First-principles data

trigonal AlGaNP (P3m1) was studied in PET-OMAD-S (machine-learned potential) (remark: doubtful: the cell and its end members may not have kept one structure), where its energy of mixing from Al2NP and Ga2NP in the P3m1 structure equals 56.83 meV/atom.